First-principles data

- CdZnSnO4 in P2/m: DFT-HSE06 onset of strong absorption (10 per μm) 3.946 eV, reflectance at 589 nm 11.74 %, refractive index at 589 nm 2.042, extinction coefficient at 589 nm 0.000, refractive index at 193 nm 2.139, extinction coefficient at 193 nm 0.491
- Al₃BNP₃ in Cm, No. 8, +2% biaxial strain parallel to (010), zero out-of-plane strain: revM06 onset of strong absorption (10 per μm) 4.305 eV, reflectance at 589 nm 21.17 %, refractive index at 589 nm 2.705, extinction coefficient at 589 nm 0.001, refractive index at 193 nm 3.616, extinction coefficient at 193 nm 1.775
- CuNbO₃ in P2₁/c, No. 14, +2% biaxial strain parallel to (001), zero out-of-plane strain: evGW@r2SCAN onset of strong absorption (10 per μm) 2.151 eV, reflectance at 589 nm 30.84 %, refractive index at 589 nm 3.450, extinction coefficient at 589 nm 0.388, refractive index at 193 nm 2.460, extinction coefficient at 193 nm 1.307
- Ge₂O₃H₂ in R3̄, No. 148: rev-vdW-DF2 onset of strong absorption (10 per μm) 4.864 eV, reflectance at 589 nm 8.452 %, refractive index at 589 nm 1.820, extinction coefficient at 589 nm 0.000, refractive index at 193 nm 1.953, extinction coefficient at 193 nm 0.867